DFT results

Fm-3m CeO2(111)/R-3m Bi2Te3(0001) junction
functional: r2SCAN+rVV10
work of separation W_sep: 0.30 J/m²
minimum distance across the interface d_min: 3.09 angstrom
dipole potential step across the interface: -0.01 eV

TiAl(101) on N-ended Ti3AlN(111) (antiperovskite structure)
functional: r2SCAN+rVV10
work of separation W_sep: 3.77 J/m²
W_adh (upper limit 2 × metal surface energy): 3.77 J/m²
Young–Dupré contact angle: 33 degrees
equilibrium interfacial distance d0: 1.18 angstrom

Cmcm Pd3Te2(010)/Fd-3m YNi2(100) junction
functional: r2SCAN+rVV10
work of separation W_sep: 2.94 J/m²
minimum distance across the interface d_min: 2.43 angstrom
Φ(Pd3Te2) − Φ(YNi2): 1.85 eV

P63mc CdS(10-10)/Pmn21 Cu2HgSiSe4(010) junction
functional: r2SCAN+rVV10
work of separation W_sep: 0.82 J/m²
minimum distance across the interface d_min: 2.25 angstrom
dipole potential step across the interface: 0.51 eV